First-principles data

formula  system  functional  remark  adsorption energy with surface reaction, referenced to the gas-phase molecule (exothermic negative) [eV]
BF3 on an unpassivated rutile SnO2(110) surface  coverage 0.78 per nm², reacted: split into BF2 (on O and Sn) and F (on Sn), 1 B-F bond opened  rev-vdW-DF2//r2SCAN+rVV10  not checked against measurements; depends on the slab's thickness; other products may be lower  -1.79
Sn(NMe2)4 adsorbed on hydroxylated wurtzite ZnO(10-10), with 3.0 terminal OH, 3.0 bridging OH and 3.0 H2O per nm²  coverage 0.75 per nm², reacted: SnC8H25N4 (with H from the surface, on O)  RPBE-D3//r2SCAN+rVV10  not checked against measurements; other products may be lower  -1.33
GaMe3 adsorbed on bare amorphous Al2O3  coverage 0.90 per nm², reacted: split into GaC2H6 (on O) and CH3 (on Al), 1 Ga-C bond opened  r2SCAN+rVV10  not checked against measurements; one small patch, and a learned potential made the glass; other products may be lower  -2.38
AlMe2(OiPr) adsorbed on fluorinated rutile TiO2(110), with 5.2 terminal F and 5.2 bridging F per nm²  coverage 0.87 per nm², reacted: split into AlC3H7O (on F and O) and C2H6 (unbound), 2 Al-C bonds opened and 1 C-C bond formed  r2SCAN+rVV10  not checked against measurements; electrons probably enter the slab's conduction band, so it's sensitive to the cell and method; depends on the slab's thickness; counts from the monomer, though the vapour can be largely dimers; the surface is metastable, as it has a lower form; other products may be lower  -4.57
SiMe3Cl adsorbed on bare diamond(100), with symmetric dimers (2×1)  coverage 0.99 per nm², reacted: split into SiC2H6Cl (on C) and CH3 (on C), 1 Si-C bond opened  RPBE-D3//r2SCAN+rVV10  the same calculation in r2SCAN+rVV10 missed its lab check; other products may be lower  -2.85
OH on NH2/H-terminated GaN(10-10), one NH2 per top Ga and one H per top N  coverage 1.01 per nm², reacted: its O on 1 Ga, H2N came loose from the slab, and in the surface 1 Ga-N bond opened  RPBE-D3//r2SCAN+rVV10  not checked against measurements; other products may be lower  -1.33
SiMe3(OH) adsorbed on bare monoclinic ZrO2(-111)  coverage 0.75 per nm², reacted: split into SiC3H9O (on Zr) and H (on O), 1 O-H bond opened  r2SCAN+rVV10  not checked against measurements; other products may be lower  -2.09
OH adsorbed on AlN(10-10), with one OH on each top Al and one H on each top N  coverage 1.08 per nm², reacted: OH2 (with H from the surface, unbound)  rev-vdW-DF2//r2SCAN+rVV10  not checked against measurements; the surface is metastable, as it has a lower form; other products may be lower  -1.14
NF3 adsorbed on hydroxylated monoclinic HfO2(001), with 7.6 bridging OH per nm²  coverage 0.95 per nm², reacted: split into NO (with O from the surface, on O) and 3 × F (on Hf), 3 F-N bonds opened  rev-vdW-DF2//r2SCAN+rVV10  not checked against measurements; other products may be lower  -5.31
HBr on Si(111) terminated by one OH group per surface Si atom  coverage 0.87 per nm², reacted: split into Br (unbound) and H (on O), 1 Br-H bond opened  HSE06-D3//r2SCAN+rVV10  not checked against measurements; an idealized termination; other products may be lower  -0.65
Ge(100)-(2×1) with one OH and one H on each dimer (OH all on the same side of the row) and adsorbed F2  coverage 0.78 per nm², reacted: split into 2 × F (on Ge), 1 F-F bond opened  ωB97M-V//r2SCAN+rVV10  not checked against measurements  -6.60